Calculated properties

Crystal, Case, Functional, Remark, Electromechanical coupling coefficient k_t² [%]
wz-ZnO with a cation-site Cd concentration of 4.17%, "cell and ions relaxed to zero stress, single Zn46Cd2O48 SQS cell", r2SCAN meta-GGA, not checked against measurements, 8.1
wz-GaN with a cation-site Sc concentration of 25%, "(0001) film, -3% biaxial strain, one Ga36Sc12N48 SQS", DFT-LDA, not checked against measurements, 1.5